Calculations on the indium gallium aluminum arsenide InGa4Al2As7 [No. 160] (cell parameters taken from InGa4Al2P7) with DFT-LDA yield a calculated energy gap of 0.9 eV. With SCAN+rVV10, we obtain for CTe2 [No. 60] a calculated energy gap of 1.1 eV. With TM, we obtain for CeAsSb [P4/nmm] a volume per atom of 24 Å³ per atom. Calculations on Cd8Pb [I4/mmm] with DFT (PBEsol) (remark: doubtful) yield a N(E) within ~0.2 eV of EF of 0.299 states/eV per atom. With DFT-LDA, we obtain for intermetallic Cr2Pd3Pt3 [No. 69] (FM) a N(E) within ~0.4 eV of EF of 1.162 states/eV per atom, a spin polarisation of the electronic states near the Fermi level of 56.34 % and a max. atomic spin moment ms of 2.567 μB. Calculations on the uranium iron silicide UFe4Si4 [No. 87] with DFT-LDA (remark: not the ground state) yield a net spin moment of 0.2 Bohr magnetons per atom. With DFT (PBEsol), we obtain for the zinc telluride ZnTe [No. 136] a lattice parameter along the a axis of 7.402 Å, a lattice parameter c of 4.310 Å, a mass per unit volume of 5.428 g/cm3 and a mean nearest-neighbour distance of 2.610 Å. Experimentally, ZnTe (cubic, F-43m) has a density of 5.51 g/cm³ (298 K). Calculations on Fe2Co3Sn [P-3m1] (on the lattice of Fe2Co3Ga) with DFT (PBEsol) yield a net spin moment of 1.5 Bohr magnetons per atom.